{"compound": "Mg3WPd12", "space_group": "P4/mmm, #123", "method": "SevenNet-l3i5 (machine-learned potential)", "elastic constant C44 [GPa]": 67.58, "Poisson's ratio νH in the Hill approximation": 0.348, "polycrystalline longitudinal sound velocity [km s⁻¹]": 4.520, "S-wave velocity of the polycrystalline material [km s⁻¹]": 2.184, "Debye temperature from elastic wave velocities [K]": 292.6}
{"compound": "Nb2Pd", "space_group": "P4/nmm, #129", "method": "optPBE-vdW", "E_form [eV/atom]": -0.23}